PET-OMAD-S (machine-learned potential) run on CaVGe3 (10-10) surface (P6_3/mmc, no. 194), 10.6 Å thick film finished: surface energy = 0.92 J/m²
vdW-DF-C09 run on YAl6 (P4/nbm), neutral Y interstitial, 28-atom cell, Al-rich (remark: doubtful: it includes the strain energy of another functional's geometry) finished: formation energy = 0.95 eV
r²SCAN run on Ni2AuSn (I4/mmm, no. 139), arsenic on the tin site (As_{Sn}), 1-in-8 replacement finished: density of states within about 0.4 eV of the Fermi level = 0.569 states/eV per atom
MS-PBEl run on FeIr2Pt (100) surface (I-4m2, no. 119), 7.6 Å thick film (remark: doubtful: it includes the strain energy of another functional's geometry) finished: surface energy = 2.71 J/m²
r²SCAN run on ordered Ag2HgSi0.5Ge0.5S4 (Pm, no. 6) finished: volume = 22.7 Å³ per atom
HSE06 run on Ti3Ru (Cmcm), (010) surface, 17.7 Å film finished: calculated band gap = 0.00 eV
r²SCAN run on Pd8ZnIn2, (110)-oriented film, ~12 Å thick, indexed on the ordered crystal's axes finished: work function = 4.45 eV
rVV10 run on VSnSe4 (C2/m, no. 12), ultrathin sheet, 2-layer slab finished: net magnetic moment = 0.18 μB per atom
r²SCAN run on Sr2NiO3Cl, (100)-oriented film, thickness ≈ 8 Å finished: ionization potential = 4.96 eV
LDA run on In3Sn (Pm-3m), (111) surface, 8.1 Å film (remark: doubtful) finished: density of states within about 0.2 eV of the Fermi level = 0.425 states/eV per atom
LDA run on Sr2CN2F2 (11-20) surface (P-3m1, no. 164), 10.0 Å thick film finished: ionization potential = 4.26 eV
PBEsol+DMFT run on RbMnCl2Br (I4/mcm, no. 140), neutral bromine on the manganese site (Br_{Mn}), 40-atom supercell finished: largest lasting moment of a d shell in the paramagnet = 4.858 μB, largest instantaneous moment of a d shell = 4.872 μB